Simulation summary

crystal & space group & method & result \\
\hline
Sr5Si2N6 & C2/c & r²SCAN & m* of holes at 17° from the a-axis 0.72 m₀; effective mass of holes at 17° to the ab-plane normal 2.2 m₀; hole effective mass along b 4.5 m₀ \\
Sn7InBa2 & #115 & r²SCAN & mean net atomic charge of Ba from Bader analysis 1.31 e; mean net atomic charge of In from Bader analysis -0.17 e; mean net atomic charge of Sn from Bader analysis -0.35 e \\
Pt9Y2Ca & #166 & r²SCAN & Y 4d orbital occupancy per atom 2.0; centroid of the occupied Y 4d PDOS (EF = 0) -3.40 eV; Pt 5d orbital occupancy per atom 9.0; centroid of the occupied Pt 5d PDOS (EF = 0) -3.50 eV \\
CrRu6Ir2 & C2/m & r²SCAN & magnetization M 0.00 Bohr magnetons per atom \\
GaPtCoMn & #216 & r²SCAN & shear elastic modulus 72.5 GPa; modulus of elasticity 192 GPa; Poisson's ratio ν 0.32; ρ_calc 11.8 g/cm^3; incompressibility K 181 GPa; universal anisotropy index A^U 1.6 \\
KCsTe & #129 & r2SCAN+rVV10 shifted to the HSE06 gap & n(E ⊥ c) at 589 nm 2.08; refractive index at 589 nm for light polarized along c 2.14 \\
Na6RaO4 & P42/nmc & r²SCAN & mean Na Bader volume 9.6 Å3; mean Ra Bader volume 34.0 Å3; mean O Bader volume 23.6 Å3 \\
Sn7Y2La & #65 & r²SCAN & energy width ΔE of the hyperbolic window 0.00 eV; mean interband ε″ (800–2500 nm) 55 \\
Cu3ZnAl2 & Imma & r²SCAN & volume per atom 12.7 Å3/atom \\
TlRuS2O8 & #148 & r²SCAN & TCW -2.9 K \\
In3Ca & #139 & r²SCAN & ε′(633 nm) -22; optical dielectric constant (imaginary part, 633 nm) 17 \\
CoZnCuF6 & #15 & r2SCAN+U & 44 component of the elastic stiffness tensor in Voigt notation 42.6 GPa; 55 component of the elastic stiffness tensor in Voigt notation 38.2 GPa; 66 component of the elastic stiffness tensor in Voigt notation 36.2 GPa; 15 component of the elastic stiffness tensor in Voigt notation 1.9 GPa; 25 component of the elastic stiffness tensor in Voigt notation 8.3 GPa; 35 component of the elastic stiffness tensor in Voigt notation 7.8 GPa \\
Ni3Y2Ge2 & #12 & r²SCAN & shear elastic modulus 49.3 GPa; modulus of elasticity 130 GPa; Poisson's ratio ν 0.32; ρ_calc 7.14 g/cm^3; incompressibility K 117 GPa; universal anisotropy index A^U 0.91 \\
La3Sb2Te & #164 & r2SCAN+rVV10 & E_f -1.67 eV atom⁻¹ \\
ZnAu2Sc & #123 & r²SCAN & ρ × λ (worst axis) 12.6 ×10⁻¹⁶ Ω m² \\
C16H17NO4 & P21 & r2SCAN+rVV10 & electron effective mass along a 9.8 m₀; electron effective mass along the b axis 16 m₀ \\